First-principles data

## YSc3C2 (R-3m)
GGA-PBEsol results
elastic constant C33: 114.1 GPa
elastic constant C44: 17.38 GPa
highest zone-centre vibration of the computed cell: 558.8 cm⁻¹
energy of mixing from Y2C and Sc2C in the R-3m structure: 16.85 meV/atom
Poisson's ratio (Hill average): 0.289
longitudinal speed of sound in a polycrystal: 5.791 km/s

## tetragonal Cd4SSe2Te (No. 82)
r²SCAN results
elastic constant C33: 61.36 GPa
elastic constant C44: 21.98 GPa
highest zone-centre vibration of the computed cell: 252.3 cm⁻¹
Poisson's ratio (Hill average): 0.362
longitudinal speed of sound in a polycrystal: 3.610 km/s
transverse speed of sound in a polycrystal: 1.677 km/s

## TaHfW4Mo2 (P-4m2)
GGA-PBEsol results
elastic constant C33: 437.4 GPa
elastic constant C44: 99.93 GPa
Poisson's ratio (Hill average): 0.317
longitudinal speed of sound in a polycrystal: 5.006 km/s
transverse speed of sound in a polycrystal: 2.594 km/s
elastic Debye temperature: 341.6 K

## Ca2GaIO6 (R3)
LC-ωPBE results
elastic constant C33: 66.44 GPa
elastic constant C44: 28.52 GPa
Poisson's ratio (Hill average): 0.277
longitudinal speed of sound in a polycrystal: 4.992 km/s
transverse speed of sound in a polycrystal: 2.773 km/s
elastic Debye temperature: 372.6 K